In4ScAlAs4N2 (P3m1)
functional: PET-MAD-S 1.6 (machine-learned potential)
shear modulus (VRH average): 24.76 GPa
Young's modulus (Voigt–Reuss–Hill average): 66.69 GPa
C11: 102.5 GPa
C12: 51.82 GPa
C13: 52.59 GPa
C33: 142.1 GPa